Simulation summary

1. BaTe2 (I4/mcm), Sb on Te's site, in the growth that favours it most: r²SCAN+rVV10 with HSE06 band edges formation energy with the Fermi level at midgap 1.29 eV